Simulation summary

Compound & Symmetry & Theory & ρλ product along the least favorable axis [×10⁻¹⁶ Ω m²] \\
\hline
BaRhSb$_2$ & Cmcm, no. 63 & r2SCAN+rVV10 & 38.1 \\
ScIn4 & I4/m & r2SCAN & 11.4 \\